Computed values

| crystal | space group | case | functional | remark | static dielectric constant κ |
|---|---|---|---|---|---|
| MgZn₇O₈ | No. 156 | -3% (0001) biaxial strain | PBEsol | doubtful | 9.0 |
| CuAlI₄ | No. 82 | - | PBEsol | - | 5.8 |
| NaLiSnF6 | P312 | - | PBEsol | - | 7.6 |
| Au₂AsPO₈ | No. 5 | +1.2% [010] uniaxial strain | PBEsol | - | 6.0 |